formula	symmetry	theory	conduction-band effective mass [mₑ]
HgCdSe2	P-4m2, no. 115	r2SCAN+rVV10	0.03
Ba4Te3Se	Pmmm	r2SCAN+rVV10	0.40
CuTcO4	Cmcm, no. 63	r²SCAN	0.82
KCaCl3 (potassium calcium chloride)	Cmcm, no. 63	r2SCAN+rVV10	0.89
K2CaThTe4	P2/m	r2SCAN+rVV10	0.75
C13H21BrMgO	P-1, no. 2	r2SCAN+rVV10	4.80
KHg2FeCl8	P-1, no. 2	r2SCAN+U+rVV10	50.00
C17H11BCl2F2N2O2	P-1, no. 2	r2SCAN+rVV10	8.90